First-principles data

We ran r2SCAN+rVV10 on rev-vdW-DF2 geometries on an ordered monolayer of the thiol C12H10S (R-SH → RS* + ½ H2, R = biphenyl-4-yl) on pristine (100) facet of Cu (4.51 molecules per nm², 2 per cell) (remark: not checked against measurements; without the metal adatoms that real thiolates bind) and found that its energy change per molecule on reaction of the gas with the uncoated surface (negative if energy is released) is -2.48 eV.